{"formula": "GeBi2Te4", "case": "isolated sheet, under +1% of biaxial strain in its plane", "xc": "r²SCAN", "CBM depth below vacuum [eV]": 4.2}
{"formula": "monoclinic WMoS4", "sg": "C2/m, monoclinic", "case": "isolated sheet, 1 layer", "xc": "PBE", "CBM depth below vacuum [eV]": 4.0}
{"formula": "wurtzite magnesium selenide", "sg": "P6_3mc, hexagonal", "case": "(10-10) face, 11.0 Å film", "xc": "RPBE+D3", "CBM depth below vacuum [eV]": 3.5}
{"formula": "In3Ga3S2Se4", "case": "isolated sheet", "xc": "PBEsol", "remark": "doubtful", "CBM depth below vacuum [eV]": 4.2}
{"formula": "monoclinic Sn2Sb2Se5", "sg": "Cm, monoclinic", "case": "(010) face, 5.9 Å film", "xc": "r²SCAN", "CBM depth below vacuum [eV]": 3.6}
{"formula": "Si4H", "case": "isolated sheet", "xc": "HSE06@PBE", "CBM depth below vacuum [eV]": 3.5}
{"formula": "wurtzite zinc selenide", "sg": "P6_3mc, hexagonal", "case": "(10-10) face, 10.5 Å film", "xc": "LDA", "CBM depth below vacuum [eV]": 4.2, "measured": "ZnSe (F-43m): electron affinity 4.09 eV (300 K)"}
{"formula": "HgZrS3", "sg": "R-3c", "case": "(11-20) surface, 6.6 Å film", "xc": "WC", "CBM depth below vacuum [eV]": 5.2}
{"formula": "trigonal CaCd2As2", "sg": "P-3m1, trigonal", "case": "(11-20) face, 4.5 Å film", "xc": "PW91", "CBM depth below vacuum [eV]": 3.7}
{"formula": "InSe", "case": "sheet", "xc": "PBE+D3(BJ)", "CBM depth below vacuum [eV]": 4.3}
{"formula": "rhombohedral AgLiCl2", "sg": "R-3m, rhombohedral", "case": "(10-10) face, 6.5 Å film", "xc": "PBEsol", "CBM depth below vacuum [eV]": 4.6}
{"formula": "orthorhombic Cd2ZnS2Se", "sg": "Imm2, orthorhombic", "case": "(010) face, 18.2 Å film", "xc": "PBEsol+D3(BJ)", "CBM depth below vacuum [eV]": 4.5}